DFT results

We ran HISS on Sr3CaSc2Ag8Ge6 (Fmm2) (remark: doubtful: it includes the strain energy of another functional's geometry) and found that its ΔE_mix vs. P-4m2 Ca2ScAg4Ge3 and P-4m2 Sr2ScAg4Ge3 is 1.855 meV per atom.